{"compound": "interstitial H in a non-crystalline In-Ga-Zn mixed oxide (In:Ga:Zn = 1:3:2 by moles of metal)", "system": "independent structural model 8 with 168 atoms", "method": "r²SCAN + transition-state theory", "remark": "a learned potential made the glass; not checked against measurements", "ratio of the proton's diffusivity to the deuteron's (at 100 °C)": 2.7}
{"compound": "an Al vacancy near the interface of pseudomorphic Al0.25Ga0.75N on GaN(0001)", "system": "1.6 Å into the Al0.25Ga0.75N from interface 1, the Ga face, (0001), of GaN against Al0.25Ga0.75N, at a site bonded to 4 N", "method": "hybrid DFT (HSE06)", "remark": "one site in one model; this method missed its lab check", "transition level above valence band of GaN (0/-1) [eV]": 1.43, "transition level below conduction band of GaN (0/-1) [eV]": 1.78, "transition level above valence band of Al0.25Ga0.75N (0/-1) [eV]": 1.63, "transition level below conduction band of Al0.25Ga0.75N (0/-1) [eV]": 2.08, "transition level above valence band of GaN (-1/-2) [eV]": 1.79, "transition level below conduction band of GaN (-1/-2) [eV]": 1.42}
{"compound": "wurtzite GaN", "space_group": "P63mc", "system": "Mn on Ga's site next to Zn on Ga's site, charge -1, spin 2, about Cs symmetry, nucleus: Ga with 4 N at 1.95 Å, 3.2 Å from the atom with the most spin, mean of 2 alike", "method": "hybrid DFT (HSE06)", "remark": "the isotropic part lacks core polarization", "principal ⁶⁹Ga hyperfine value (smallest in size) [MHz]": 8.04, "principal ⁶⁹Ga hyperfine value (middle in size) [MHz]": 8.27, "principal ⁶⁹Ga hyperfine value (largest in size) [MHz]": 10.2}
{"compound": "m-hafnium oxide", "system": "C atom occupying an O lattice site neighboring a Sc atom occupying a Hf lattice site, charge +2, spin 1/2, on the O site with 3 Hf at a mean 2.08 Å, about C1 symmetry, nucleus: Sc with 6 O at 2.04 to 2.24 Å and 1 C at 2.65 Å, part of the defect, 2.65 Å from the atom with the most spin", "method": "hybrid DFT (HSE06)", "remark": "transition-metal guests' couplings missed their lab check", "isotropic ⁴⁵Sc hyperfine coupling a [MHz]": -3.58, "axial ⁴⁵Sc hyperfine coupling b (A∥ = a + 2b) [MHz]": -0.65}